First-principles data

| Crystal | Case | Method | Remark | Result |
|---|---|---|---|---|
| clean (110)-oriented RuAl surface | C atom (in C2H6Si; bonded to 3 H and Si; one of 2 alike) of reacted SiHMe3 (split into C2H6Si (on Ru), H (on Ru) and CH3 (on Ru)), θ = 1.00 nm⁻² | PBEsol ΔSCF on r2SCAN+rVV10 geometries | not checked against measurements; other products may be lower | core-level C 1s binding-energy shift (relative to C bonded to 3 H and Si in gaseous SiHMe3, after adding the adsorbate-free surface's work function) -1.62 eV |
| OH-terminated α-cristobalite SiO$_2$(101) bearing 4.9 single Si–OH groups per square nanometer | C atom (in C12H31MoN4; bonded to 3 H and N; one of 4 alike) of the adsorbed product of the step O-H* + Mo(NtBu)2(NMe2)2 → O-Mo(NtBu)(NHtBu)(NMe2)2*, θ = 0.61 nm⁻² | PBEsol ΔSCF on r2SCAN+rVV10 geometries | not checked against measurements; the product may have lower forms | core-level C 1s binding-energy shift (relative to C bonded to 3 H and N in gaseous Mo(NtBu)2(NMe2)2) -0.18 eV |